Simulation summary

| Compound | Space group | System | Method | Remark | Energy relative to the Cm order [meV/atom] |
|---|---|---|---|---|---|
| C1 N1 Nb1 W1 | No. 43 | - | SevenNet-l3i5 (machine-learned potential) | - | -12.12 |
| ordered W₀.₅Mo₀.₅N | No. 164 | - | DFT-r2SCAN | doubtful: it includes the strain energy of another functional's geometry | 17.19 |
| YInN2 | C2/m | R-3m order | DFT-PBE | doubtful: it includes the strain energy of another functional's geometry | -5.061 |
| Bi1 Ge2 Sb1 Te5 | No. 1 | ordered, space group P1, 56% unlike pairs | DFT-r2SCAN | doubtful: it includes the strain energy of another functional's geometry | -5.411 |
| MgZnO2 | Pmn21 | - | DFT-PBE | - | 1.187 |
| ordered Sn₀.₆₂₅Ge₀.₃₇₅O | No. 99 | ordered, space group P4mm, 33% unlike pairs | vdW-DF-cx | doubtful: it includes the strain energy of another functional's geometry | -1.401 |
| ordered Ga₀.₅Al₀.₅As | No. 26 | - | DFT-PBE | doubtful: it includes the strain energy of another functional's geometry | 0.545 |
| ordered Zn₀.₂₅Cd₀.₇₅S | No. 8 | ordered, space group P1, 46% unlike pairs | AM05 | - | -5.153 |
| Bi2 Ge1 Sn1 Te5 | No. 1 | ordered, space group P1, 56% unlike pairs | SCAN | doubtful: it includes the strain energy of another functional's geometry | 0.558 |
| Mo1 O8 Ta1 V1 | No. 1 | ordered, space group P1, 100% unlike pairs | r2SCAN+rVV10 | doubtful: the cells may differ in a second way, such as a distortion that only some of them made, so their differences needn't come from the stated change | 0.583 |
| Ge1 In2 O7 Si1 | No. 12 | ordered, space group C2/m, 0% unlike pairs | DFT-PBE | - | 2.099 |